Calculated properties

## α-quartz silica in P3$_{2}$21
WC results
energy relative to the P41212 structure: 3.61 meV/atom